Computed values

formula; symmetry; theory; result
KRuHCl₆; P-1, no. 2; r2SCAN+rVV10; "electron effective mass mn* (density of states) 6.3 m_e; effective density of states for electrons at T = 300 K 4e+20 per cm³; splitting between the lowest CB and the next like-spin CB 0.17 eV; effective mass of a hole (m*h) 10 m_e; density of states effective mass of holes 12 m_e; hole effective density of states (Nv) at 300 K 1.1e+21 per cm³"
Ba₄CuRe₂O₁₂; C2/m, no. 12; DFT-r2SCAN; conduction-band effective mass along b 3.5 m_e
SrPdP₂O₇; Imma, no. 74; r2SCAN shifted to the HSE06 gap; "long-wavelength refractive index 1.76; optical dielectric constant 3.11; index of refraction n for 589 nm light 1.80; birefringence in the long-wavelength limit 0.084; birefringence (λ = 589 nm) 0.096; photon energy hν at the 1 per micron onset of direct absorption 4.71 eV"
Sc₂CoAs₂; P6₃/mmc, no. 194; DFT-r2SCAN; resistivity × MFP, worst axis 78.7 ×10⁻¹⁶ Ω m²